Calculated properties

compound; symmetry; method; result
silver gold iridium chloride (Ag₂AuIrCl₈); P1̄; HSE06; calculated energy gap 0.68 eV
intermetallic Y₂FeZn; P4/mmm; r2SCAN; Fermi-level density of states 0.98 per eV per atom
intermetallic Pd₃Au₂Ga₂; C2/m; r2SCAN; average volume per atom 16.1 Å³ per atom
potassium lithium osmium bromide (KLi₂OsBr₈); P1̄; r2SCAN+rVV10; "energy above the convex hull 73 meV/atom; energy of cohesion 3.01 eV/atom; density 4.15 g/cc; formation energy with SOC -0.958 eV/atom"
intermetallic Ba₅MgAu₂; I4/mcm; r2SCAN; "abs(m_spin) on Mg (SOC) 0.18 μB; total spin moment (SOC included) 0.11 μB per formula unit"
cerium bromide (Ce₂Br₅); P2₁/m; r2SCAN+U shifted to the HSE06 gap; "calculated absorption onset relative to the band gap 0.31 eV; threshold energy for direct absorption of 10 per micrometer 1.31 eV; coefficient of direct absorption for 589 nm light 2.8 per μm; maximum theoretical PV efficiency for a 0.5-micrometer-thick absorber (direct absorption only) 21.1 %"
intermetallic Mg₂Rh₄InSn; P4/mmm; r2SCAN; "Vzz at the Rh nucleus -1.03 ×10²¹ V/m²; ηQ(Rh) 0.97; Vzz at the In nucleus -0.22 ×10²¹ V/m²; ηQ(In) 0.00; modulus of the indium nuclear quadrupole coupling e²Qq/h 4.15 MHz; position of the highest-frequency peak in the indium NQR spectrum 0.692 MHz"
intermetallic LaNiPt₂Al₄; R3̄m; r2SCAN; "abs. cross section per particle volume (small sphere in water, 400–700 nm) 22 μm²/μm³; abs. cross section per particle volume (small sphere in water, 700–1350 nm) 6.5 μm²/μm³"